| formula | symmetry | case | functional | contrast of the reflectance between polarisations at 800 nm [points] |
|---|---|---|---|---|
| Li12Zn3Al3Sn2 | R3m | wavelength: 800, thickness: 10 | PBEsol | 6 |